Computed values

Within DFT (r2SCAN), TiCrSi2 [Cmce] is found to have a crystal density of 4.81 g/cc, an energy relative to competing phases of 56 meV atom⁻¹, a cohesive energy of the solid of 4.87 eV/atom and a density of states at the Fermi level of 0.52 per eV per atom. Within DFT (r2SCAN), W5Si [P4/nmm] is found to have a bulk modulus B0 of 300 GPa. Within DFT (r2SCAN), GdCo2Ga2 [I4/mmm] is found to have a magnetization M of 0.00 μ_B/atom. Within DFT (r2SCAN), LaScHfO5 [Pna2_1] is found to have a V/N of 12.3 Å³ per atom. Within DFT (r2SCAN), MgTiN2 [R-3m] is found to have a crystal density of 4.26 g/cc, an energy relative to competing phases of -119 meV atom⁻¹ and a cohesive energy of the solid of 5.56 eV/atom. Within r2SCAN+U, Sc3WO6 [Ia-3] is found to have a bulk modulus B0 of 189 GPa. Within hybrid DFT (HSE06), SrZn2O3 [Immm] is found to have a calculated bandgap energy of 2.97 eV. Within DFT (r2SCAN), PtTi2O6 [C2/c] is found to have a magnetization M of 0.00 μ_B/atom. In2Hf2(Se2)(P2Se6)Se4 [P-1] was studied in r2SCAN+rVV10, where its formation energy from the elements equals -0.71 eV/atom. Within PBEsol+DMFT at 600 K with a fixed double counting, paramagnetic, Hf2Zr2Mo3Mn5 [R-3m] is found to have an energy gap from paramagnetic DMFT of 0.0 eV, an instantaneous local moment (DFT+DMFT) of 2.87 μ_B and a long-time local moment from DMFT of 2.10 μ_B. Ti3S4F [P1] was studied in r2SCAN+rVV10, where its magnetization M equals 0.03 μ_B/atom. Within r2SCAN+rVV10, Mg2O(CN2) [C2/m] is found to have a formation energy from the elements of -1.51 eV/atom.